Calculated properties

Formula & Space group & Theory & Remark & E$_f$ [eV per atom] \\
\hline
Mg2SrS3 & P-3m1 & WC & - & -1.79 \\
tetragonal ordered Rb$_{1.5}$K$_{0.5}$O & P-4m2 & DFT-LDA & - & -1.21 \\
rhombohedral AuC$_4$N$_4$Na$_3$ & R3c & DFT (PBEsol) & - & -0.03 \\
cubic CuSc$_2$Sn & F-43m & PET-MAD-S 1.6 (machine-learned potential) & - & -0.06 \\
tetragonal AgBa$_2$Li$_3$Y$_2$ & I4mm & r2SCAN meta-GGA & - & 0.03 \\
orthorhombic InO$_3$Y & Pna2$_1$ & r2SCAN meta-GGA & - & -2.83 \\
hexagonal AgBa$_2$CuSb$_2$ & P-6m2 & MACE-MPA-0 (machine-learned potential) & - & -0.73 \\
Re3S4SeTe & Cm & DFT-LDA & doubtful: it includes the strain energy of another functional's geometry & -0.36 \\
trigonal Cu$_3$O$_2$Tl & P-3m1 & MACE-MPA-0 (machine-learned potential) & - & -0.54 \\
rhombohedral Ag$_2$CaGe & R-3m & PET-OMAD-S (machine-learned potential) & - & -0.22 \\
orthorhombic GaHf$_2$Zn & Amm2 & PET-OMat-S (machine-learned potential) & - & -0.34 \\
ZnMoSe4 & P2/c & DFT-LDA & doubtful: it includes the strain energy of another functional's geometry & -0.23 \\